Within r²SCAN+rVV10, CaCu$_2$O$_2$ [I4$_1$/amd, No. 141] is found to have a K$_0$ of 96 GPa.

Mg$_2$GaAsN$_4$ [Pmn2$_1$, No. 31] was studied in DFT-r2SCAN, where its K$_0$ equals 156 GPa.

DyZn$_5$ [P6/mmm, No. 191] was studied in DFT-r2SCAN, where its K$_0$ equals 93 GPa.

Within DFT-r2SCAN, La$_4$GaTe$_3$ [P2/c, No. 13] is found to have a K$_0$ of 53 GPa.